{"formula": "ordered In1.5Ga0.5O3", "sg": "R-3", "xc": "GGA-PBE", "ρ_calc [g cm⁻³]": 6.862, "avg. NN distance rNN [angstrom]": 2.078, "a-axis length [angstrom]": 5.438, "unit cell dimension c [angstrom]": 28.92}
{"formula": "Rh2NiCu", "sg": "Cm", "xc": "LDA", "ρ_calc [g cm⁻³]": 11.32, "avg. NN distance rNN [angstrom]": 2.524, "a-axis length [angstrom]": 9.395, "unit-cell edge length b [angstrom]": 2.626, "unit cell dimension c [angstrom]": 4.379, "angle β between the conventional lattice vectors a and c [degrees]": 117.1}
{"formula": "ordered Ge0.625Sn0.375", "sg": "P3m1", "xc": "GGA-PBE", "ρ_calc [g cm⁻³]": 5.264, "avg. NN distance rNN [angstrom]": 2.582, "a-axis length [angstrom]": 4.303, "unit cell dimension c [angstrom]": 14.15, "mean distance d_avg of the 4 nearest atoms from the Sn site [angstrom]": 2.693}
{"formula": "ordered CdS0.5Se0.5", "sg": "Amm2", "xc": "rev-vdW-DF2", "ρ_calc [g cm⁻³]": 5.939, "avg. NN distance rNN [angstrom]": 2.689, "a-axis length [angstrom]": 3.895, "unit-cell edge length b [angstrom]": 3.830, "unit cell dimension c [angstrom]": 12.59, "mean distance d_avg of the 5 nearest atoms from the Cd site [angstrom]": 2.750}
{"formula": "AgGaZr2O6", "sg": "P4/mmm", "xc": "GGA-PBEsol", "ρ_calc [g cm⁻³]": 5.699, "avg. NN distance rNN [angstrom]": 2.179, "a-axis length [angstrom]": 4.024, "unit cell dimension c [angstrom]": 8.206, "mean distance d_avg of the 6 nearest atoms from the Zr site [angstrom]": 2.050}
{"formula": "Au6SnSb", "sg": "Pmm2", "xc": "GGA-PBE", "ρ_calc [g cm⁻³]": 14.56, "mean distance d_avg of the 12 nearest atoms from the Au site [angstrom]": 3.070}
{"formula": "zinc blende InAs", "sg": "F-43m", "case": "uniaxial strain ε = +1% along [001]", "experiment": "unstrained InAs (F-43m): density = 5.66 g/cm³ (given as specific gravity)", "xc": "GGA-PBEsol", "ρ_calc [g cm⁻³]": 5.572, "avg. NN distance rNN [angstrom]": 2.638, "shortest As nearest-neighbour distance [angstrom]": 2.638, "longest As bond length in the first coordination shell [angstrom]": 2.638, "average transverse strain [%]": -0.361}
{"formula": "AuCd3", "sg": "Pm-3m", "experiment": "AuCd3 (Cu3P type, P63cm): density = 10.88 g/cm³ (X-ray density, X-ray diffraction)", "xc": "GGA-PBEsol", "ρ_calc [g cm⁻³]": 11.57, "avg. NN distance rNN [angstrom]": 3.004, "a-axis length [angstrom]": 4.248, "mean distance d_avg of the 12 nearest atoms from the Cd site [angstrom]": 3.004}
{"formula": "Cu3Ag3Sn2", "sg": "P4mm", "xc": "r²SCAN", "ρ_calc [g cm⁻³]": 9.296, "avg. NN distance rNN [angstrom]": 2.742, "a-axis length [angstrom]": 3.287, "unit cell dimension c [angstrom]": 12.43, "average first-shell bond length around the Ag site [angstrom]": 2.862}
{"formula": "Ga2YB3N6", "sg": "P3m1", "xc": "PBE+D3(BJ)", "ρ_calc [g cm⁻³]": 4.407, "avg. NN distance rNN [angstrom]": 1.775, "a-axis length [angstrom]": 2.831, "unit cell dimension c [angstrom]": 18.72, "mean distance d_avg of the 3 nearest atoms from the Y site [angstrom]": 2.095}
{"formula": "WTiSe2Te2", "sg": "P-6m2", "xc": "rev-vdW-DF2", "ρ_calc [g cm⁻³]": 7.618, "avg. NN distance rNN [angstrom]": 2.663, "a-axis length [angstrom]": 3.447, "unit cell dimension c [angstrom]": 13.66, "mean distance d_avg of the 6 nearest atoms from the Ti site [angstrom]": 2.749}
{"formula": "ordered PdNiGe0.5Si1.5", "sg": "Pm", "xc": "GGA-PBE", "ρ_calc [g cm⁻³]": 7.209, "avg. NN distance rNN [angstrom]": 2.360, "a-axis length [angstrom]": 5.452, "unit-cell edge length b [angstrom]": 3.426, "unit cell dimension c [angstrom]": 6.007, "angle β between the conventional lattice vectors a and c [degrees]": 90.31}
{"formula": "Cd3Hg3S5Se", "sg": "Cm", "xc": "GGA-PBEsol", "ρ_calc [g cm⁻³]": 6.333, "avg. NN distance rNN [angstrom]": 2.545, "a-axis length [angstrom]": 20.59, "unit-cell edge length b [angstrom]": 4.178, "unit cell dimension c [angstrom]": 7.232, "angle β between the conventional lattice vectors a and c [degrees]": 96.71}
{"formula": "Sn4S5Se3", "sg": "Cm", "case": "Cm order with 46% unlike pairs", "xc": "PBE+D3(BJ)", "ρ_calc [g cm⁻³]": 5.109, "avg. NN distance rNN [angstrom]": 2.624, "a-axis length [angstrom]": 24.37, "unit-cell edge length b [angstrom]": 3.735, "unit cell dimension c [angstrom]": 6.459, "angle β between the conventional lattice vectors a and c [degrees]": 105.4}
{"formula": "Mg2Ni", "sg": "I4/mcm", "experiment": "Mg2Ni (hexagonal, P6222): density = 3.43 g/cm³ (calculated from unit cell)", "xc": "GGA-PBE", "ρ_calc [g cm⁻³]": 3.442, "avg. NN distance rNN [angstrom]": 2.655, "a-axis length [angstrom]": 6.229, "unit cell dimension c [angstrom]": 5.336, "shortest interatomic distance involving Ni [angstrom]": 2.655}
{"formula": "ordered Cd0.6Mg0.2Zn0.2Se0.2Te0.8", "sg": "C222", "xc": "r²SCAN", "ρ_calc [g cm⁻³]": 5.236, "avg. NN distance rNN [angstrom]": 2.699, "a-axis length [angstrom]": 6.379, "unit-cell edge length b [angstrom]": 31.68, "unit cell dimension c [angstrom]": 6.381, "mean distance d_avg of the 4 nearest atoms from the Mg site [angstrom]": 2.786}
{"formula": "As3InO4Se2", "sg": "Amm2", "xc": "GGA-PBEsol", "ρ_calc [g cm⁻³]": 6.335, "avg. NN distance rNN [angstrom]": 2.213, "a-axis length [angstrom]": 5.024, "unit-cell edge length b [angstrom]": 5.028, "unit cell dimension c [angstrom]": 11.65, "mean distance d_avg of the 4 nearest atoms from the As site [angstrom]": 2.058}
{"formula": "KYO2", "sg": "R-3m", "experiment": "a = 3.47, c = 18.6 Å (α-NaFeO2 type)", "xc": "GGA-PBE", "ρ_calc [g cm⁻³]": 4.051, "avg. NN distance rNN [angstrom]": 2.442, "a-axis length [angstrom]": 3.479, "unit cell dimension c [angstrom]": 18.77, "mean distance d_avg of the 6 nearest atoms from the Y site [angstrom]": 2.318}
{"formula": "half-Heusler MgPtSb", "experiment": "a = 6.263 Å (filled zincblende type)", "xc": "GGA-PBE", "ρ_calc [g cm⁻³]": 8.856, "avg. NN distance rNN [angstrom]": 2.749, "a-axis length [angstrom]": 6.349, "mean distance d_avg of the 4 nearest atoms from the Mg site [angstrom]": 2.749}
{"formula": "ScP", "sg": "P63/mmc", "experiment": "ScP (NaCl type, Fm-3m): density = 3.365 g/cm³ (powder, x-ray density)", "xc": "GGA-PBEsol", "ρ_calc [g cm⁻³]": 3.419, "avg. NN distance rNN [angstrom]": 2.629, "a-axis length [angstrom]": 3.695, "unit cell dimension c [angstrom]": 12.48, "mean distance d_avg of the 6 nearest atoms from the Sc site [angstrom]": 2.643}
{"formula": "PtHgPb", "sg": "Imma", "xc": "LDA", "ρ_calc [g cm⁻³]": 15.66, "avg. NN distance rNN [angstrom]": 2.799, "a-axis length [angstrom]": 5.585, "unit-cell edge length b [angstrom]": 6.459, "unit cell dimension c [angstrom]": 7.088, "mean distance d_avg of the 4 nearest atoms from the Hg site [angstrom]": 2.774}
{"formula": "Pt2NiIn", "sg": "C2/m", "xc": "LDA", "ρ_calc [g cm⁻³]": 15.89, "avg. NN distance rNN [angstrom]": 2.666, "a-axis length [angstrom]": 8.865, "unit-cell edge length b [angstrom]": 2.909, "unit cell dimension c [angstrom]": 4.680, "angle β between the conventional lattice vectors a and c [degrees]": 102.5}
{"formula": "RuS2", "sg": "P-3m1", "experiment": "RuS2 (pyrite, Pa-3): density = 6.248 g/cm³ (298 K, X-ray diffraction)", "xc": "PBE+D3(BJ)", "ρ_calc [g cm⁻³]": 5.671, "avg. NN distance rNN [angstrom]": 2.359, "a-axis length [angstrom]": 3.377, "unit cell dimension c [angstrom]": 4.897, "shortest interatomic distance involving Ru [angstrom]": 2.359}
{"formula": "B2 TiRu", "sg": "Pm-3m", "experiment": "a = 3.06 Å (CsCl type)", "xc": "GGA-PBE", "ρ_calc [g cm⁻³]": 8.468, "avg. NN distance rNN [angstrom]": 2.667, "a-axis length [angstrom]": 3.080, "mean distance d_avg of the 8 nearest atoms from the Ti site [angstrom]": 2.667}